First-principles data

Q: What does r²SCAN+rVV10 give for CaHBr₂ [C2/m]?
A: The electron mass (at 8° from c) is 0.71 m_e, the electron mass (along b) is 1.1 m_e and the electron mass (at 8° from the normal to the bc plane) is 3.2 m_e.

Q: What does r²SCAN+U+rVV10 give for Cs₂MnBr₄Cl₂ [I4/mmm]?
A: The quadrupole coupling size (Mn) is 7.14 MHz, the highest NQR line (Mn) is 2.14 MHz, the field gradient Vzz (Br) is 43.0 ×10²¹ V/m², the field gradient's asymmetry (Br) is 0.01, the quadrupole coupling size (Br) is 321 MHz and the highest NQR line (Br) is 161 MHz.

Task: estimate the r²SCAN+rVV10 shifted to the HSE06 gap result for CsNaPdSb₂ (cesium sodium palladium antimonide) [Cmcm].
Answer: refractive index at 589 nm (along a) 3.20, refractive index at 589 nm (along b) 1.83 and refractive index at 589 nm (along c) 3.14

Q: What does r2SCAN give for intermetallic Sr₃Mg₇Pt₄ [C2/m]?
A: The permittivity at 633 nm (ε1) is -11 and the permittivity at 633 nm (ε2) is 14.